DFT results

| Formula | Space group | System | measured | Method | Result |
|---|---|---|---|---|---|
| KInGe₄Se₁₀ | I4̄, no. 82 | - | - | r2SCAN+rVV10 | D_calc 3.58 g/cc; energy relative to the most stable decomposition products 45 meV atom⁻¹; cohesive energy (E_coh) 3.39 eV atom⁻¹ |
| NaAlSiO₄ | I4̄, no. 82 | - | NaAlSiO4 (carnegieite): density = 2.513 g/cm³ | r²SCAN | D_calc 2.56 g/cc; energy relative to the most stable decomposition products 26 meV atom⁻¹; cohesive energy (E_coh) 5.90 eV atom⁻¹ |
| Mn₈Sb₁₅AsO₃₃ | Pm, no. 6 | - | - | r2SCAN+U | D_calc 5.17 g/cc; energy relative to the most stable decomposition products 31 meV atom⁻¹ |
| CuZnI₃ | C222₁, no. 20 | - | - | r2SCAN+rVV10 | D_calc 5.30 g/cc; cohesive energy (E_coh) 2.51 eV atom⁻¹ |
| BeBi | Pmma | - | - | optB86b-vdW | D_calc 8.26 g/cc; energy relative to the most stable decomposition products 219 meV atom⁻¹; N(EF) 0.28 per eV per atom |
| Pd₂Ta₅Mo₂N₆ | R3m, no. 160 | - | - | r2SCAN+rVV10 | D_calc 13.33 g/cc; energy relative to the most stable decomposition products 212 meV atom⁻¹; cohesive energy (E_coh) 6.94 eV atom⁻¹; N(EF) 0.51 per eV per atom |
| Na12B3N7 | P1 | - | - | r²SCAN | D_calc 2.11 g/cc; energy relative to the most stable decomposition products 90 meV atom⁻¹; cohesive energy (E_coh) 3.40 eV atom⁻¹ |
| LiTlBa2Mg4W2O8(PO4)4 | C2 | - | - | r2SCAN+rVV10 | D_calc 5.19 g/cc; cohesive energy (E_coh) 5.70 eV atom⁻¹ |
| NaBiS₂ | Cmme, no. 67 | - | - | r2SCAN+rVV10 | D_calc 5.28 g/cc; energy relative to the most stable decomposition products -92 meV atom⁻¹; cohesive energy (E_coh) 3.34 eV atom⁻¹ |
| Sc₂HfPt₃SnSb₂ | Cmc2₁, no. 36 | - | - | r2SCAN+rVV10 | D_calc 11.10 g/cc; energy relative to the most stable decomposition products 192 meV atom⁻¹; cohesive energy (E_coh) 5.76 eV atom⁻¹; N(EF) 0.10 per eV per atom |
| Ba₂YAgO₃Te | P4/nmm, no. 129 | - | - | r²SCAN | D_calc 6.25 g/cc; cohesive energy (E_coh) 5.31 eV atom⁻¹ |
| L11 PtAg | R-3m | - | - | r²SCAN | D_calc 15.70 g/cc; energy relative to the most stable decomposition products -26 meV atom⁻¹; cohesive energy (E_coh) 4.34 eV atom⁻¹; N(EF) 0.39 per eV per atom |
| AgHg2 | P63/mmc | - | - | r2SCAN+rVV10 | D_calc 13.53 g/cc; cohesive energy (E_coh) 1.51 eV atom⁻¹; N(EF) 0.26 per eV per atom |
| Na₃Dy₄Cu₂₄PdO₃₂ | Imm2, no. 44 | - | - | r2SCAN+U | D_calc 6.90 g/cc; energy relative to the most stable decomposition products 57 meV atom⁻¹; N(EF) 0.14 per eV per atom |
| half-Heusler LiZnAs | F-43m | - | density = 4.58 g/cm³ (zincblende) | r2SCAN+rVV10 | D_calc 4.81 g/cc; energy relative to the most stable decomposition products -123 meV atom⁻¹; cohesive energy (E_coh) 2.73 eV atom⁻¹ |
| La₂Pd₆Ge | Fm3̄m, no. 225 | - | - | r²SCAN | D_calc 9.47 g/cc; energy relative to the most stable decomposition products 25 meV atom⁻¹; cohesive energy (E_coh) 4.87 eV atom⁻¹; N(EF) 0.22 per eV per atom |
| Hf₃InB₅ | P6̄m2, no. 187 | - | - | GGA-PBEsol | D_calc 10.98 g/cc; energy relative to the most stable decomposition products 22 meV atom⁻¹; N(EF) 0.26 per eV per atom |
| Ni₁₁Pd₆Au₄ | C2/m, no. 12 | - | - | r²SCAN | D_calc 12.24 g/cc; energy relative to the most stable decomposition products 139 meV atom⁻¹; cohesive energy (E_coh) 4.17 eV atom⁻¹; N(EF) 1.00 per eV per atom |
| Cu4Al4TeS7 | Amm2 | no spin | - | r²SCAN | D_calc 3.84 g/cc; cohesive energy (E_coh) 4.17 eV atom⁻¹ |
| Cu7NiO8 | P4/mmm | - | - | r2SCAN+U | D_calc 6.56 g/cc; energy relative to the most stable decomposition products 133 meV atom⁻¹; N(EF) 0.05 per eV per atom |
| Ni₁₂Ge₂As₂P₂H | P1, no. 1 | non-spin-polarized | - | r²SCAN | D_calc 8.30 g/cc; cohesive energy (E_coh) 4.40 eV atom⁻¹; N(EF) 0.564 per eV per atom |
| WO3 | R3c | - | WO3 (P21/c): density = 7.16 g/cm³ (specific gravity) | r2SCAN+U | D_calc 7.23 g/cc; energy relative to the most stable decomposition products -56 meV atom⁻¹ |
| ThZrBe₂Si₂ | P3̄m1, no. 164 | - | - | r²SCAN | D_calc 6.57 g/cc; energy relative to the most stable decomposition products 19 meV atom⁻¹; cohesive energy (E_coh) 5.48 eV atom⁻¹; N(EF) 0.18 per eV per atom |
| Sr18AgAu32 | Pmm2 | - | - | r2SCAN+rVV10 | D_calc 10.17 g/cc; energy relative to the most stable decomposition products 38 meV atom⁻¹; cohesive energy (E_coh) 3.85 eV atom⁻¹; N(EF) 0.32 per eV per atom |